First-principles data

With SevenNet-l3i5 (machine-learned potential), we obtain for Cs2CdSnTeSe3 (#36) a highest zone-centre vibration of the computed cell of 207.1 cm⁻¹ and an energy relative to the Cm order of -4.611 meV/atom. Calculations on Os3Pd4 (#12) with PET-OMat-S (machine-learned potential) yield a shear modulus (Hill average) of 113.8 GPa, a Young's modulus (Hill average) of 292.9 GPa, a Poisson's ratio (Hill average) of 0.287, a longitudinal speed of sound in a polycrystal of 4.894 km/s, a transverse speed of sound in a polycrystal of 2.674 km/s and an elastic Debye temperature of 361.1 K. Calculations on Hf3SnSe7Te (#156) (under biaxial strain of +0.8% in the (0001) plane) with r²SCAN+rVV10 (remark: doubtful: the average over energy may be far from the value at the Fermi level itself, and can even change the other way) yield a density of states within about 0.4 eV of the Fermi level of 0.130 states/eV per atom. With BEEF-vdW, we obtain for Rh5Co (#164) (remark: doubtful: it includes the strain energy of another functional's geometry) a formation energy of 0.06 eV/atom. Calculations on W3Se2Te4 (#187) ((0001)-plane biaxial strain: +2%, cell clamped out of plane) with r²SCAN+rVV10 yield an energy relative to the unstrained cell of 10.63 meV/atom and a mean in-plane stress, positive in tension of 3.354 GPa. Calculations on CoPtAl6 (R3m) with EAM (force field) (remark: doubtful: it relaxed to a cell whose proportions differ from the given one's by over 8%) yield a bulk modulus of 76 GPa. Calculations on Cu2HgGeSe2Te2 (#5) with PET-MAD-S 1.6 (machine-learned potential) yield a shear modulus (Hill average) of 20.84 GPa, a Young's modulus (Hill average) of 55.31 GPa, a highest zone-centre vibration of the computed cell of 241.0 cm⁻¹, an energy relative to the Fmm2 order of 1.647 meV/atom, a Poisson's ratio (Hill average) of 0.327 and a longitudinal speed of sound in a polycrystal of 3.534 km/s. Calculations on LaYO3 (#148) with AM05 yield a calculated smallest direct gap of 4.387 eV. With vdW-DF-C09, we obtain for HfPtIn5 (#123) a formation energy of -0.16 eV/atom. Calculations on FeMnSe3 (P21/m) with LDA yield a density of states within about 0.2 eV of the Fermi level of 0.961 states/eV per atom, a spin polarisation near the Fermi level of -33.81 % and a largest spin moment on one atom of 2.329 μB. Calculations on Pt4Cd3Al (#139) with r²SCAN+rVV10 yield a calculated band gap of 0.00 eV. Calculations on Ti5RuFe4 (#123) (uniaxial strain ∥ [110]: +0.8%) with PBEsol yield a density of states within about 0.2 eV of the Fermi level of 0.337 states/eV per atom, an energy relative to the unstrained cell of 0.516 meV/atom and a uniaxial stress, positive in tension of 1.922 GPa. With TM, we obtain for WCo6 (#139) (remark: doubtful: it includes the strain energy of another functional's geometry) a formation energy of 0.10 eV/atom. Calculations on NaRbLa2O4 (#187) with PBEsol (remark: without LO-TO splitting) yield a highest zone-center phonon frequency of 436 cm-1. With r²SCAN+D3(BJ), we obtain for C2H4P4 (#9) a volume of 16.2 Å³/atom. With r²SCAN+SOC, we obtain for W3Si2 (P4/mbm) (+2% biaxial strain in the (001) plane) a volume of 14.5 Å³/atom.